## SnIBr2 (space group C2/m), -3% biaxial strain in the (001) plane
r2SCAN+D3(BJ) results
theoretical smallest direct gap: 2.261 eV

## Na<sub>2</sub>Li<sub>2</sub>RhO<sub>4</sub> (space group C2/m, no. 12)
PET-OMat-S (machine-learned potential) results
lowest optical phonon at the zone centre (negative if imaginary): 161.9 cm⁻¹

## Ca4GeTe2S3 (space group C2), -2.4% uniaxial strain along [100], other dimensions held
GLLB-SC results
theoretical smallest direct gap: 3.358 eV

## Ti<sub>2</sub>Ru<sub>7</sub> (space group Fmmm, no. 69), +1% [001] uniaxial strain
CHGNet 0.3.0 (machine-learned potential) results
volume: 14.9 Å³ per atom

## Sr<sub>2</sub>LaTaO<sub>6</sub> (space group R-3, no. 148), keeping the Ba<sub>2</sub>LaTaO<sub>6</sub> lattice
HLE17 results
theoretical band gap: 3.19 eV

## Cr2Ti3Hf2N7 (space group R3m)
r²SCAN results
volume: 9.9 Å³ per atom

## Au<sub>4</sub>Cu<sub>4</sub>Ge (space group I4/mmm, no. 139)
MACE-MPA-0 (machine-learned potential) results
remark: without LO-TO splitting
highest zone-center phonon: 166 cm⁻¹

## niobium(IV) fluoride (space group I4/mmm, no. 139), biaxial ε<sub>∥</sub> = +3%, (001) plane
r²SCAN results
theoretical band gap: 0.00 eV

## Lu<sub>3</sub>C<sub>2</sub> (space group P-3m1, no. 164)
r²SCAN results
elastic constant C33: 82.69 GPa
elastic constant C44: 12.90 GPa
Poisson's ratio (Hill average): 0.260

## C<sub>4</sub>H<sub>9</sub>As<sub>7</sub> (space group P2<sub>1</sub>/m, no. 11)
r2SCAN+D4 results
formation energy: 0.26 eV per atom

## Au<sub>4</sub>Cu<sub>3</sub>In (space group I4/mmm, no. 139), +2.4% [100] uniaxial strain
PET-OMAD-S (machine-learned potential) results
energy relative to the unstrained cell: 1.215 meV/atom
uniaxial stress, positive in tension: 1.036 GPa

## V<sub>4</sub>MnIr<sub>5</sub> (space group P4/mmm, no. 123)
PBEsol results
density of states within about 0.2 eV of the Fermi level: 1.062 states/eV per atom
spin polarisation near the Fermi level: 1.85 %
largest spin moment on one atom: 1.083 μB